Computed values

SrRhO2 (space group Cmcm); DFT-r2SCAN; width of the energy range where the principal components of Re ε differ in sign 1.94 eV; interband ε2 averaged over 800–2500 nm 1.4
tetragonal Y5Au4Zn (space group P4/mmm); DFT-r2SCAN; width of the energy range where the principal components of Re ε differ in sign 0.00 eV; interband ε2 averaged over 800–2500 nm 33
ZrPdZn (space group P-62m); DFT-r2SCAN; width of the energy range where the principal components of Re ε differ in sign 0.00 eV; interband ε2 averaged over 800–2500 nm 37
Ti3CuN (space group Cmcm); DFT-r2SCAN; width of the energy range where the principal components of Re ε differ in sign 0.00 eV; interband ε2 averaged over 800–2500 nm 32
tetragonal Ti2CO (space group I4_1/amd); DFT-r2SCAN; width of the energy range where the principal components of Re ε differ in sign 0.00 eV; interband ε2 averaged over 800–2500 nm 20
orthorhombic Sr2Rh4Bi3 (space group Cmce); DFT-r2SCAN; width of the energy range where the principal components of Re ε differ in sign 0.00 eV; interband ε2 averaged over 800–2500 nm 41
BaPd6In12 (space group R-3m); DFT-r2SCAN; width of the energy range where the principal components of Re ε differ in sign 0.00 eV; interband ε2 averaged over 800–2500 nm 58
YRu2Zn2B (space group P4/mmm); DFT-r2SCAN; width of the energy range where the principal components of Re ε differ in sign 0.00 eV; interband ε2 averaged over 800–2500 nm 27